DFT results

DFT (r2SCAN) gives BeF6 (#139) a ΔHf of -1.29 eV/atom.

DFT (r2SCAN) predicts that Lu2PdZn (#225) has a ΔHf of -0.65 eV/atom.